{"compound": "β-Ga2O3", "system": "Os dopant on a Ga site, charge +2, spin 3/2, on the Ga site with 6 O at a mean 2.00 Å, about Cs symmetry, nucleus: Ga with 4 O at 1.81 to 1.90 Å, 3.41 Å from the atom with the most spin, mean of 2 alike", "method": "hybrid DFT (HSE06)", "remark": "the isotropic part lacks core polarization", "isotropic ⁶⁹Ga hyperfine coupling a [MHz]": 12.0, "axial ⁶⁹Ga hyperfine coupling b (A∥ = a + 2b) [MHz]": 1.55}
{"compound": "wurtzite GaN", "space_group": "P63mc", "system": "pair made of the F interstitial and a Ca dopant on a Ga site, charge -1, spin 1/2, about C1 symmetry, nucleus: Ga with 4 N at 1.93 to 1.95 Å, 4.5 Å from the atom with the most spin", "method": "r2SCAN on HSE06 geometries", "remark": "the isotropic part lacks core polarization; in a test radical the isotropic part was over 25% off the all-electron value", "isotropic ⁶⁹Ga hyperfine coupling a [MHz]": 14.4, "axial ⁶⁹Ga hyperfine coupling b (A∥ = a + 2b) [MHz]": 6.16}